DFT results

## Sr₆Y₂Al₄O₁₅ (space group C2)
GW (G₀W₀@r2SCAN) results
computed energy gap: 6.64 eV

## KMg₂Cd₂As₃ (space group R3̄m)
r2SCAN+rVV10 results
hull distance: 0.0 meV atom⁻¹
cohesive energy: 2.63 eV atom⁻¹
density: 4.42 g cm⁻³